Calculated properties

1. AgNi2Y5 in I4/mcm, #140: DFT (r2SCAN) volume 24.1 Å³/atom
2. Ag2CdF4 in Cmmm: DFT (r2SCAN) volume 17.1 Å³/atom
3. Cu2SrF8 in C2/m, #12: r2SCAN+rVV10 volume 13.7 Å³/atom
4. Cr5PbSe8 in C2/m, #12: DFT (r2SCAN) volume 21.9 Å³/atom
5. Sn2BaP2 in P42mc, #105: r2SCAN+rVV10 volume 29.7 Å³/atom
6. Zn3Cu2Ni in P-3m1, #164: DFT (r2SCAN) volume 12.1 Å³/atom
7. PaCoF6 in R-3, #148: r2SCAN+U volume 16.2 Å³/atom
8. HoPdBi in F-43m: DFT (r2SCAN) volume 24.5 Å³/atom
9. GaZn4Ni15 in P4/mmm, #123: DFT (r2SCAN) volume 11.0 Å³/atom
10. CuCa5 in C2/m, #12: DFT (r2SCAN) volume 35.8 Å³/atom
11. C12H8Cl2N4Pd in P21/c, #14: r2SCAN+rVV10 volume 12.6 Å³/atom
12. Sr6Si2NF in Fm-3m: r2SCAN+rVV10 volume 26.2 Å³/atom
13. Ag2PbHgCl6 in R3: r2SCAN+rVV10 volume 25.7 Å³/atom
14. MoSrBa2O6 in Fm-3m, #225: DFT (r2SCAN) volume 15.9 Å³/atom
15. PuYSrO6 in P-31c, #163: r2SCAN+U volume 16.1 Å³/atom
16. AuTlCl5 in P-1, #2: r2SCAN+rVV10 volume 28.3 Å³/atom
17. ZnSc4C2S in P-6m2, #187: DFT (r2SCAN) volume 16.3 Å³/atom
18. Pd3AuZn8 in C2/m: DFT (r2SCAN) volume 14.2 Å³/atom
19. Sr3Pt2Sn2 in Pbcm: DFT (r2SCAN) volume 27.6 Å³/atom
20. CoPtSn4 in R-3m: DFT (r2SCAN) volume 20.9 Å³/atom
21. Sn2Ag4Sr3 in C2/m, #12: DFT (r2SCAN) volume 27.5 Å³/atom
22. Ir2TaHfSr in I-4m2, #119: DFT (r2SCAN) volume 21.9 Å³/atom
23. RhCo3Sc2 in P63/mmc, #194: DFT (r2SCAN) volume 14.4 Å³/atom
24. Sn2Ga3In7 in P2/m, #10: DFT (r2SCAN) volume 26.7 Å³/atom